Simulation summary

LAK predicts that interstitial O in a TiN(111)/m-HfO$_2$(001)/TiN(111) stack (separation of 1.3 Å from the electrode's top atomic plane facing interface 2, areal concentration 6.3×10¹³ cm⁻²) (remark: one site in one model; unstable Bader basins) has a change in the electrode's Bader electron count caused by the defect of -0.73 and a Bader charge on O of -1.44 e.